Calculated properties

Q: What does TASK give for a neutral vacant P site (site 4 of 4) in monoclinic In6AlP7 [Cm, #8] (28-atom cell)?
A: The net spin moment of the cell is 0.926 μB and the largest spin moment on one atom is 0.099 μB.

Q: What does PBEsol give for Ag substituting for Pt (site 4 of 4) in HfMn2Pt9 [P4/mmm] (11.1% Ag)?
A: The density of states within about 0.4 eV of the Fermi level is 0.586 states/eV per atom, the spin polarisation near the Fermi level is 36.11 %, the net spin moment of the cell is 8.461 μB and the largest spin moment on one atom is 3.869 μB.

Q: What does HSE06 give for neutral O at an interstitial site in hexagonal Ir2B3 [P63/mmc, #194] (70-atom cell) (remark: doubtful: the cells may differ in a second way, such as a distortion that only some of them made, so their differences needn't come from the stated change)?
A: The density of states within about 0.4 eV of the Fermi level is 0.146 states/eV per atom.

Task: estimate the v2-sregTM result for an Ag-for-Ru substitution in tetragonal Zr2RuPd [P4/mmm, #123] (1 in 8).
Answer: density of states within about 0.4 eV of the Fermi level 0.862 states/eV per atom

Task: estimate the r2SCAN result for a cubic PdAl2(110) slab [Fm-3m, #225] (14.6 Å film).
Answer: surface energy 1.40 J/m²

Q: What does PBEsol give for monoclinic TaPtGe [P21/m, #11]?
A: The elastic Debye temperature is 297.8 K.

Q: What does r²SCAN+rVV10 give for a 2D sheet of orthorhombic PbSnTe2 [Amm2, #38] (1 layer)?
A: The computed band gap is 1.11 eV.

Q: What does v2-sregTM give for a neutral vacant Zn site in trigonal Y3Rh2AuZn3 [P31m, #157] (27-atom cell)?
A: The density of states within about 0.4 eV of the Fermi level is 0.595 states/eV per atom.